Compound; Space group; Theory; Formation energy [eV per atom]
LiSrCuF6; P312; DFT-LDA; -2.98